Simulation summary

When the gas-phase oxidative addition Ir(hfac)(CO)2 + HCl → IrH(hfac)Cl(CO)2 (hfac: hexafluoroacetylacetonate) is calculated with transition-state theory with Eckart tunneling on ωB97M-V//ωB97X-D3(BJ) (remark: this method missed its lab check on rates; may be far slower at low pressure), the common logarithm of the limiting high-pressure reaction probability per collision at 100 °C is -15.2, the common logarithm of the limiting high-pressure reaction probability per collision at 200 °C is -12.9, the common logarithm of the limiting high-pressure reaction probability per collision at 300 °C is -11.3 and the common logarithm of the limiting high-pressure reaction probability per collision at 400 °C is -10.2.

When the gas-phase ligand exchange SiHCl3 + BBr3 → SiHBrCl2 + BBr2Cl is calculated with transition-state theory with Eckart tunneling on ωB97M-V//ωB97X-D3(BJ) (remark: not checked against measurements), the common logarithm of the limiting high-pressure reaction probability per collision at 100 °C is -22.3, the common logarithm of the limiting high-pressure reaction probability per collision at 200 °C is -18.8, the common logarithm of the limiting high-pressure reaction probability per collision at 300 °C is -16.5 and the common logarithm of the limiting high-pressure reaction probability per collision at 400 °C is -14.9.

When the gas-phase oxidative addition CuCp + H2O → CuHCp(OH) is calculated with transition-state theory with Eckart tunneling on ωB97M-V//ωB97X-D3(BJ) (remark: this method missed its lab check on rates; may be far slower at low pressure), the common logarithm of the limiting high-pressure reaction probability per collision at 100 °C is -17.0, the common logarithm of the limiting high-pressure reaction probability per collision at 200 °C is -14.1, the common logarithm of the limiting high-pressure reaction probability per collision at 300 °C is -12.2 and the common logarithm of the limiting high-pressure reaction probability per collision at 400 °C is -10.8.

When the gas-phase oxidative addition Pt(CH3)2(cod) + Cl2 → Pt(CH3)2(cod)Cl2 (cod: 1,5-cyclooctadiene) is calculated with transition-state theory with Eckart tunneling on ωB97M-V//ωB97X-D3(BJ) (remark: this method missed its lab check on rates; may be far slower at low pressure), the common logarithm of the limiting high-pressure reaction probability per collision at 100 °C is -19.2, the common logarithm of the limiting high-pressure reaction probability per collision at 200 °C is -16.1, the common logarithm of the limiting high-pressure reaction probability per collision at 300 °C is -14.0 and the common logarithm of the limiting high-pressure reaction probability per collision at 400 °C is -12.6.

We ran transition-state theory with Eckart tunneling on ωB97M-V//ωB97X-D3(BJ) on the gas-phase protolysis WBr5 + HCOOH → W(HCOO)Br4 + HBr (remark: this method missed its lab check on rates; strong spin-orbit coupling is left out) and found that its common logarithm of the limiting high-pressure reaction probability per collision at 100 °C is -5.7, its common logarithm of the limiting high-pressure reaction probability per collision at 200 °C is -5.6, its common logarithm of the limiting high-pressure reaction probability per collision at 300 °C is -5.5 and its common logarithm of the limiting high-pressure reaction probability per collision at 400 °C is -5.4.

We ran transition-state theory with Eckart tunneling on ωB97M-V//ωB97X-D3(BJ) on the gas-phase formation of Mo(CH3O)Br3 and HBr from MoBr4 and CH3OH by protonolysis (remark: this method missed its lab check on rates) and found that its common logarithm of the limiting high-pressure reaction probability per collision at 100 °C is -5.9, its common logarithm of the limiting high-pressure reaction probability per collision at 200 °C is -5.6, its common logarithm of the limiting high-pressure reaction probability per collision at 300 °C is -5.3 and its common logarithm of the limiting high-pressure reaction probability per collision at 400 °C is -5.2.

We ran transition-state theory with Eckart tunneling on ωB97M-V//ωB97X-D3(BJ) on the gas-phase protolysis ZrCl4 + CH3C(O)OH → Zr(CH3C(O)O)Cl3 + HCl (remark: this method missed its lab check on rates) and found that its common logarithm of the limiting high-pressure reaction probability per collision at 100 °C is -5.0, its common logarithm of the limiting high-pressure reaction probability per collision at 200 °C is -5.0, its common logarithm of the limiting high-pressure reaction probability per collision at 300 °C is -5.0 and its common logarithm of the limiting high-pressure reaction probability per collision at 400 °C is -5.0.

When the gas-phase ligand exchange Rh(C2H4)2(acac) + SiH2Cl2 → Rh(C2H4)2Cl + SiH2ClOC(CH3)(CHC(CH3)(O)) (acac: acetylacetonate) is calculated with transition-state theory with Eckart tunneling on ωB97M-V//ωB97X-D3(BJ) (remark: not checked against measurements), the common logarithm of the limiting high-pressure reaction probability per collision at 100 °C is -14.1, the common logarithm of the limiting high-pressure reaction probability per collision at 200 °C is -12.4, the common logarithm of the limiting high-pressure reaction probability per collision at 300 °C is -11.3 and the common logarithm of the limiting high-pressure reaction probability per collision at 400 °C is -10.5.

When the gas-phase abstraction Co(Me-amd)2 + H → Co(CH3NC(CH2)NCH3)(Me-amd) + H2 (Me-amd: N,N'-dimethylacetamidinate) is calculated with transition-state theory with Eckart tunneling on ωB97M-V//ωB97X-D3(BJ) (remark: not checked against measurements), the common logarithm of the limiting high-pressure reaction probability per collision at 100 °C is -6.7, the common logarithm of the limiting high-pressure reaction probability per collision at 200 °C is -5.8, the common logarithm of the limiting high-pressure reaction probability per collision at 300 °C is -5.2 and the common logarithm of the limiting high-pressure reaction probability per collision at 400 °C is -4.7.